We ran LMBJ on ilmenite-type calcium metastannate (remark: doubtful) and found that its orientationally averaged effective hole mass (harmonic average) is 2.622 mₑ.
When K₂AcBiS₄ [P2/m] is calculated with DFT-HSE06, the volume is 29.2 A^3/atom.
When Cr₄AgZnTe₈ [F4̄3m] is calculated with DFT-HSE06, the DOS near E_F (about ±0.4 eV) is 0.220 states/eV per atom, the spin polarization ratio near the Fermi energy is 18.25 % and the largest single-site spin moment (m_max) is 3.388 Bohr magnetons.
When CrCo [P4/mmm] is calculated with DFT-PBEsol, the volume is 10.5 A^3/atom.
When Rb₂SiH₅F [I4mm] is calculated with AM05, the heat of formation is -0.76 eV/atom.
We ran PBEsol+D3 on a sheet of Bi2Te3 and found that its E_vac − E_CBM is 4.32 eV.
When Zr₂FeAu [Pmc2₁] is calculated with DFT-r2SCAN, the volume is 18.4 A^3/atom.
We ran DFT-PBEsol on Y₂PdZnO₆ [R3̄] and found that its orientationally averaged effective hole mass (harmonic average) is 1.620 mₑ.